First-principles data

r2SCAN+rVV10 predicts that rhombohedral CsGe7P15 in R3m (temperature: 300) has a lattice thermal conductivity in its best direction at 300 K by the Boltzmann equation in r2SCAN of 7.69 W/(m K), a mean lattice thermal conductivity with one isotope of each element at 300 K by the Boltzmann equation in r2SCAN of 7.51 W/(m K), a share of the heat-carrying phonons' scattering that is by four-phonon collisions at 300 K by the Boltzmann equation in r2SCAN of 8.0 %, a free path beyond which half of the heat is carried at 300 K by the Boltzmann equation in r2SCAN of 79.7 nm, a lattice thermal conductivity along a at 300 K by the Boltzmann equation in r2SCAN of 6.78 W/(m K) and a lattice thermal conductivity along b at 300 K by the Boltzmann equation in r2SCAN of 6.78 W/(m K).